Simulation summary

According to DFT-r2SCAN, the (021) surface of Pt3InSn5 [C2/m] has a work function of 4.39 eV.

According to DFT-r2SCAN, the (111) surface plane of A15 GaMo3 has a work function of 4.11 eV.

At the DFT-r2SCAN level, the (001) surface plane of YCaGe3 [Pmmn, no. 59] shows a work function of 2.23 eV.

At the r2SCAN+rVV10 level, the (10-10) surface plane of Sn3Ag2Ni [P63/mmc, no. 194] (spin-unpolarized) shows a work function of 4.45 eV.

According to DFT-r2SCAN, the (103) surface plane of Pd5Y2Si2 [P4/mmm, no. 123] has a work function of 3.98 eV.

At the DFT-r2SCAN level, the (103) surface plane of SnOs4Ti2Ge [P4/mmm, no. 123] shows a work function of 4.29 eV.

According to DFT-r2SCAN, the (111) surface plane of W4B3 [C2/m, no. 12] has a work function of 5.05 eV.

According to DFT-r2SCAN, the (010) surface plane of Pt3Si [Pnma, no. 62] has a work function of 5.15 eV.

At the DFT-r2SCAN level, the (131) surface of SmCo2RuB2 [Cmmm] shows a work function of 3.74 eV.

At the DFT-r2SCAN level, the (110) surface of Co2ZrGe [Fm-3m] shows a work function of 3.96 eV.

At the r2SCAN+rVV10 level, the (10-10) surface of Pt3Te8 [R-3] shows a work function of 4.72 eV.

At the DFT-PBEsol level, the (20-21) surface of Zr3Ir3GaSi2 [P-62m] shows a work function of 4.32 eV.

At the DFT-r2SCAN level, the (10-1) surface of Hf6C5O [C2/m] shows a work function of 3.08 eV.

At the DFT-r2SCAN level, the (401) surface plane of Pb4Au2Ca5 [Pbam, no. 55] shows a work function of 3.34 eV.

According to DFT-r2SCAN, the (114) surface plane of Al4Ga7AgTi4 [Pmmm, no. 47] has a work function of 4.29 eV.

According to DFT-r2SCAN, the (130) surface of YNi4Si [Cmmm] (no spin) has a work function of 4.25 eV.

At the DFT-r2SCAN level, the (001) surface plane of MoSb2S [P-1, no. 2] shows a work function of 4.68 eV.

At the DFT-r2SCAN level, the (102) surface plane of umangite (Cu3Se2) shows a work function of 5.17 eV.

According to r2SCAN+rVV10, the (0001) surface of Zr2N2Te [P-3m1] has a work function of 5.20 eV.

According to DFT-r2SCAN, the (130) surface plane of BeTa [Cmcm, no. 63] has a work function of 4.75 eV.

According to DFT-PBEsol, the (021) surface plane of C49 TiGe2 has a work function of 4.60 eV.

According to DFT-r2SCAN, the (110) surface plane of AlCuBa [P213, no. 198] has a work function of 2.29 eV.

At the DFT-r2SCAN level, the (001) surface plane of RhAcSi3 [C2/m, no. 12] shows a work function of 2.57 eV.

At the r2SCAN+rVV10 level, the (0001) surface of Ba2RhZn [P63/mmc] shows a work function of 2.55 eV.